Bis(2,4-dimethylpentadienyl)ruthenium adsorbed on a full inhibitor layer of acetic acid (bound by AcOH + OH* → C2H3O2* + H2O; 3.4 per nm²), less one molecule per cell, on a-SiO2 slab with 4.1 surface OH per nm² (10 Pa gas pressure, 1.45 nm² cell) was studied in transition-state theory on ωB97M-V//r2SCAN+rVV10 (remark: not checked against measurements; one patch of a glass that a learned potential made; the slab has a lower form; with estimated vibrations), where its log10 of the equilibrium fractional coverage by the intact molecule at 250 °C, ignoring reactions equals -7.7. (diethylamino)trimethylsilane adsorbed on clean Mo(110) (10 Pa gas pressure, 1.12 nm² cell) was studied in transition-state theory on rev-vdW-DF2//r2SCAN+rVV10 (remark: this method missed its lab check on desorption), where its log10 of the equilibrium fractional coverage by the intact molecule at 250 °C, ignoring reactions equals -5.7.